LiAlBr4, sheet / DFT-PBE / formation energy -1.34 eV per atom
In3Al4NAs6 (space group #160) / DFT-r2SCAN / formation energy -0.35 eV per atom
InGa2AlSe6 (space group #8) / DFT (LDA) (remark: doubtful: it includes the strain energy of another functional's geometry) / formation energy -0.51 eV per atom
MnGaSe2Br (space group #10) / DFT-PBEsol (remark: not the ground state) / formation energy -0.31 eV per atom
Ba2YFe3O7 (space group #12) / PBE+U / formation energy -2.50 eV per atom
MgB2H8 (space group P-3m1) / PBEsol+D3(BJ) (remark: doubtful: it includes the strain energy of another functional's geometry) / formation energy -0.09 eV per atom
La3Ni2 (space group #148) / SCAN (remark: doubtful: it includes the strain energy of another functional's geometry) / formation energy -0.24 eV per atom
La2Al3Pb (space group Pmm2) / DFT-r2SCAN / formation energy -0.55 eV per atom
WHfCSi (space group #160) / PW91 (remark: doubtful: it includes the strain energy of another functional's geometry) / formation energy -0.33 eV per atom
Ba2ZrTiO6 (space group #38) / DFT-PBEsol / formation energy -3.30 eV per atom
Ti2CSn MAX phase / rSCAN (remark: doubtful: it includes the strain energy of another functional's geometry) / formation energy -0.82 eV per atom
Ti2MoPtSi4 (space group #6) / DFT-PBE (remark: doubtful: it includes the strain energy of another functional's geometry) / formation energy -0.47 eV per atom
SbVSe2Te2 (space group P2/m) / DFT (LDA) (remark: doubtful: it includes the strain energy of another functional's geometry) / formation energy -0.28 eV per atom
ZnSe (space group #129) / r2SCAN+rVV10 (remark: doubtful: it includes the strain energy of another functional's geometry) / formation energy -0.63 eV per atom; vs experimental value: ZnSe (F-43m): formation enthalpy = -163.2 kJ/mol (298 K)
Zn5S2Se2Te (space group #119) / DFT-r2SCAN / formation energy -0.81 eV per atom
rock-salt CdS (space group Fm-3m), started as Pmmn / PBE+D4 / formation energy -0.64 eV per atom; vs experimental value: CdS (P63mc): formation enthalpy = -155 kJ/mol, or -0.803 eV/atom (298 K)
Na2CdSnO4 (space group #187) / MACE-MPA-0 (machine-learned potential) / formation energy -1.48 eV per atom
Mn3Ni4ZnO12 (space group #204) / PBE+U / formation energy -1.28 eV per atom
CoRu3Si4 (space group Pm) / PET-OMat-S (machine-learned potential) / formation energy -0.54 eV per atom
Fe2RhCo (space group #65) / DFT-r2SCAN (remark: doubtful: it includes the strain energy of another functional's geometry) / formation energy -0.20 eV per atom
TaWMo2Se8 (space group #8) / PBE+D3(BJ) / formation energy -0.67 eV per atom
Al4As3Sb (space group Cm) / r2SCAN+D4 / formation energy -0.49 eV per atom
SnS2 (space group #74) / PBE+D3(BJ) / formation energy -0.35 eV per atom; vs experimental value: SnS2 (P-3m1): formation enthalpy = -153.6 kJ/mol (298 K)
In2GaP2Sb (space group #156) / SevenNet-l3i5 (machine-learned potential) / formation energy -0.16 eV per atom